We ran DFT-r2SCAN on tetragonal LaCuGa$_3$ in P4/nmm and found that its bulk modulus B is 83 GPa. When LaZrRh in I4/mmm is calculated with r2SCAN+rVV10, the bulk modulus B is 89 GPa.